Task: estimate the transition-state theory on optB88-vdW//r2SCAN+rVV10 result for the reaction O-[C5H13O2Si]* + MoO2Cl2 → O-MoOCl2(O[C5H13O2Si])* at a full inhibitor layer of trimethoxy(propyl)silane (bound by Si(nPr)(OMe)3 + H* → SiC5H13O2* + CH4O; 2.8 per nm²) on OH-terminated amorphous SiO$_{2}$ (4.1 OH nm⁻²) (surface cell area 1.45 nm², p = 10 Pa) (remark: not checked against measurements; one patch of a glass that a learned potential made; the product can fall back, so it assumes a further step that takes 1 s; the slab has a lower form; with estimated vibrations).
Answer: log10 of the net rate per site in s⁻¹, ignoring competing reactions (250 °C) -11.4, log10 of the net rate per site in s⁻¹, ignoring competing reactions (400 °C) -12.1 and log10 of the net rate per site in s⁻¹, ignoring competing reactions (550 °C) -12.5